| Compound | Symmetry | System | Functional | Remark | Result | experiment |
|---|---|---|---|---|---|---|
| Ba6Bi3O2 | I4/mmm | - | r²SCAN+rVV10 | - | magnetic moment 0.00 μB/atom | - |
| AsCsMoO8Ti | P3 | temperature: 300 | HSE06 | - | lattice thermal conductivity along c at 300 K by the Boltzmann equation in HSE06 0.40 W/(m K) | - |
| c-N4Zr3 | - | - | r2SCAN | - | density 7.04 g/cm³; energy above competing phases 61 meV/atom; cohesive energy 6.91 eV/atom | density 7.15 g/cm³ (cubic (c-N4Zr3)) |
| NaHg5 | Immm | - | r2SCAN | - | formation energy -0.14 eV/atom | - |
| Ir2Si | Fm-3m | - | r2SCAN | - | shear modulus 72 GPa; Young's modulus 199 GPa | - |
| O12Pb4TiZr3 | R3m | - | HSE06 | without LO-TO splitting | highest zone-center phonon 784 cm-1 | - |
| GaP2Tl | I-42d | - | HSE06 | - | calculated band gap 0.98 eV | - |
| BaS2SeSn | Pnma | - | HSE06+D3 | - | calculated band gap 1.38 eV | - |
| In4S3 | C2/m | - | HSE06 | - | calculated least direct gap 1.40 eV | - |
| Na4MgHgF8 | F-43m | gap: G0W0 | the Bethe-Salpeter equation (on r²SCAN's bands) | - | binding energy of the lowest singlet exciton by the Bethe-Salpeter equation 2.687 eV; separation of the lowest singlet from the first that isn't dark 3 meV; height of the lowest singlet exciton above the lowest triplet 979.9 meV | - |
| Cu2GaTe4Zn | I-42m | - | r²SCAN+rVV10 | - | shear modulus 20 GPa; Young's modulus 53 GPa | - |
| w-AlN | - | - | r²SCAN, for one domain at 0 K | - | size of the longitudinal piezoelectric coefficient d along c 5.0 pC/N | - |
| MgS2Zn | I-42d | - | r2SCAN | - | formation energy -1.30 eV/atom | - |
| Cs3NaCuSiAs3 | P-6 | - | r2SCAN | - | calculated Kane energy of the transition across the least direct gap 0.00 eV | - |
| Ir2LaO6Pt | Cmmm | - | r2SCAN | - | formation energy -1.46 eV/atom | - |
| Cl6H6O2Te | R-3 | - | r2SCAN | - | bulk modulus 9 GPa | - |
| Al2N11ZnZr7 | Cm | - | r2SCAN | - | magnetic moment 0.00 μB/atom | - |
| Hg2NbS4Ta | Pm | - | r²SCAN+rVV10 | - | largest atomic moment 0.25 μB; magnetisation 0.00 T; size of the spin polarisation at Fermi level 0.00 %; lead of parallel spins over the best other order -16 meV per magnetic atom | - |
| N2ScZr | P4/mmm | - | PBEsol | - | magnetic moment 0.00 μB/atom | - |
| HfN2Sc | P6_3/mmc | - | r2SCAN | - | density 9.12 g/cm³; energy above competing phases 78 meV/atom; cohesive energy 7.03 eV/atom; states at Fermi level 0.33 per eV per atom | - |
| Hg2CdZnSe4 | I-4 | temperature: 300 | r²SCAN+rVV10 | - | lattice thermal conductivity in its best direction at 300 K by the Boltzmann equation in r2SCAN 0.58 W/(m K); mean lattice thermal conductivity with one isotope of each element at 300 K by the Boltzmann equation in r2SCAN 0.57 W/(m K); share of the heat-carrying phonons' scattering that is by four-phonon collisions in r2SCAN with dispersion forces at 300 K 37 %; free path beyond which half of the heat is carried at 300 K by the Boltzmann equation in r2SCAN 6.8 nm; lattice thermal conductivity along a at 300 K by the Boltzmann equation in r2SCAN 0.58 W/(m K); lattice thermal conductivity along b at 300 K by the Boltzmann equation in r2SCAN 0.58 W/(m K) | - |
| Nb3Ga2 | P4/mbm | spin-orbit: if heavy | r2SCAN | - | resistivity at 300 K of a square wire 8 nm wide in r2SCAN, with any correction for spin-orbit coupling 24.0 μΩ cm | - |
| Cd4HgTe5 | R3m | - | HSE06+D3 | - | volume 33.5 Å³/atom | - |
| Mg4S6Th | Cmcm | - | r2SCAN | - | formation energy -1.82 eV/atom | - |